## Sr2CuAu4Si3 (strontium copper gold silicide) [P-4m2]
r2SCAN meta-GGA results
⟨q_Bader⟩(Sr): 1.43 e
⟨q_Bader⟩(Cu): 0.13 e
⟨q_Bader⟩(Au): -1.03 e
⟨q_Bader⟩(Si): 0.37 e

## BaNNb3O7 [Cm]
r2SCAN meta-GGA results
rigidity modulus: 39.0 GPa
modulus of elasticity: 106 GPa
Poisson's ratio: 0.35
calculated density: 5.02 g/cm^3
bulk modulus (K): 116 GPa
universal elastic anisotropy index: 0.81

## alpha-O8Pb3V2
r2SCAN meta-GGA results
energy offset between the first and second valence bands: 0.61 eV

## DyN2PaSe [I4mm]
r2SCAN meta-GGA results
mean atomic volume: 18 Å³/atom

## C16H32CoN2O16P4 [P-1]
r2SCAN+rVV10 results
enthalpy of formation: -0.8 eV per atom

## Cs2Li2TeSe [P4mm]
HSE06 hybrid DFT results
computed min. direct gap: 3.11 eV
computed band gap including spin-orbit coupling: 2.86 eV
computed lowest direct energy gap with spin–orbit effects: 2.87 eV

## Ta2NiRh5 [Pbam]
r2SCAN meta-GGA results
average Bader volume per Ta atom: 12.2 Å3
average Bader volume per Ni atom: 11.5 Å3
average Bader volume per Rh atom: 15.3 Å3

## Nb-V-Pd compound NbVPd6 [P4/mmm]
r2SCAN meta-GGA results
minimum niobium–palladium bond distance d_min: 2.75 Å
nearest-neighbour spacing d(Pd–Pd): 2.76 Å
minimum vanadium–palladium bond distance d_min: 2.78 Å